Simulation summary

Within r²SCAN+rVV10, the reaction Y-O + HF → Y-F + H-O of one molecule with one Y-O bond in amorphous-phase Y2O3 (one bond selected for low ETS, r = 2.32 Å, CN(attacked Y) = 6 O, CN(leaving O) = 3 Y, θ(Y–O–Y) = 96° and 131° relative to the bond) (remark: this method missed its lab check on reaction energies; a learned potential made the glass; other bonds change too; the search is unsure in glasses with a metal; the molecule falls apart with no barrier) is found to have a net reaction energy E_rxn (reference: molecule in vacuum and empty glass matrix, negative values favorable) of -2.13 eV. Within r²SCAN+rVV10, the reaction Ru(tmm)(CO)3 → Ru(tmm)(CO)2* + CO (Ru(tmm)(CO)3 = tricarbonyl(trimethylenemethane)ruthenium) at a full inhibitor layer of butanoic acid (bound by nPrCOOH + OH* → C4H7O2* + H2O; 3.4 per nm²), less one molecule per cell, on amorphous SiO2 film surface with an areal OH density of 4.1/nm² (surface cell area 1.45 nm²) (remark: not checked against measurements; one patch of a glass that a learned potential made; the slab has a lower form) is found to have a ΔE_rxn (separated reactants → adsorbed products) of 0.85 eV and a reaction energy from the separated reactants to the separated products of 0.99 eV. The reaction [C4H9S]* + HfCl4 → Cl* + [C4H9S]HfCl3 at a full inhibitor layer of butanethiol (bound by BuSH → C4H9S* + H*; 4.4 per nm²), less one molecule per cell, on bare NiSi(010), in the setting Pnma, whose b is the shortest axis (1.13 nm² cell) was studied in rev-vdW-DF2//r²SCAN+rVV10 (remark: not checked against measurements; the reference layer relaxed to a lower form; the separated products may be too high; the slab has a lower form), where its reaction energy from the separated reactants to the separated products equals 1.03 eV. Within optB88-vdW//rev-vdW-DF2, the reaction Ru(CH3C(CH)CHC(CH2)CH3)* → Ru* + CH3C(CH)CHC(CH2)CH3* on Ru(10-15) (remark: this method puts whole depositions too far uphill) is found to have a reaction energy E_rxn, non-interacting separate adsorbates of 0.65 eV.